formula, system, theory, remark, Ga 1s BE shift (initial state only) vs. mean Ga BE of the defect-free film [eV], initial-state ΔBE(Ga 1s) vs. the same atom without the defect [eV]
amorphous InGaZnO4 of low density (4.75 g/cm³), "Ga atom (bonded to 4 O; 3.66 Å from the defect) at interstitial H (charge -1; as H on metal; nearest metals In at 1.8 Å, Ga at 3.0 Å, Ga at 3.0 Å, In at 3.0 Å and Zn at 3.1 Å)", r²SCAN, "not checked against measurements; a learned potential made the glass; usually not the lowest form at this charge; without the cell's charged background, about 0.2 eV higher per unit of positive charge; with the core hole its sign may differ", -0.05, -0.20
a-Ga2O3, "Ga atom (bonded to 5 O; 2.41 Å from the defect) at interstitial H (charge -1; as a hydroxyl; nearest metals Ga at 2.4 Å, Ga at 2.4 Å, Ga at 2.8 Å, Ga at 3.0 Å and Ga at 3.3 Å)", r²SCAN, "not checked against measurements; a learned potential made the glass; metals trap two of the electrons, and in HSE06 such forms are almost never as stable as charge +1; includes a lasting rearrangement of the glass; without the cell's charged background, about 0.2 eV higher per unit of positive charge; with the core hole its sign may differ", 0.05, -0.21
Ga-Zn-O in the amorphous phase (Ga:Zn at. ratio 2:1), "Ga atom (bonded to 5 O; 3.25 Å from the defect) at an O vacancy holding one H (charge +1; as H on metal; the missing O was bonded to 3 Ga; nearest metals Ga at 1.9 Å, Ga at 2.4 Å, Ga at 2.6 Å, Ga at 3.0 Å and Zn at 3.3 Å)", r²SCAN, "not checked against measurements; a learned potential made the glass; includes a lasting rearrangement of the glass; without the cell's charged background, about 0.2 eV higher per unit of positive charge; with the core hole its sign may differ", -0.54, -0.38
amorphous In-Ga oxide (In:Ga = 3:1), "Ga atom (bonded to 4 O; 2.20 Å from the defect) at an O vacancy holding two H (charge +2; as one H on metal and a hydroxyl; the missing O was bonded to 1 In and 2 Ga; nearest metals Ga at 1.7 Å, Ga at 2.2 Å, In at 2.4 Å, In at 3.2 Å and Ga at 3.4 Å)", r²SCAN, "not checked against measurements; a learned potential made the glass; includes a lasting rearrangement of the glass; without the cell's charged background, about 0.2 eV higher per unit of positive charge; with the core hole its sign may differ", 0.54, 0.22
In-Ga-O in the amorphous phase (In:Ga at. ratio 2:1), "Ga atom (bonded to 4 O; 4.00 Å from the defect) at an O vacancy holding two H (charge +2; as one H on metal and a hydroxyl; the missing O was bonded to 3 In and 1 Ga; nearest metals In at 2.1 Å, Ga at 2.1 Å, In at 2.4 Å, In at 2.6 Å and In at 3.3 Å)", r²SCAN, "not checked against measurements; a learned potential made the glass; without the cell's charged background, about 0.2 eV higher per unit of positive charge; with the core hole its sign may differ", -0.02, 0.09
amorphous In-Ga-Zn oxide (In:Ga:Zn = 3:1:2), "Ga atom (bonded to 4 O; to 5 O without the defect; 2.29 Å from the defect) at an O vacancy (charge 0; the missing O was bonded to 2 In, 1 Ga and 1 Zn; nearest metals In at 1.5 Å, In at 1.7 Å, Ga at 2.3 Å, Zn at 2.9 Å and Ga at 3.4 Å)", r²SCAN, not checked against measurements; a learned potential made the glass; includes a lasting rearrangement of the glass; with the core hole its sign may differ, 0.28, 0.16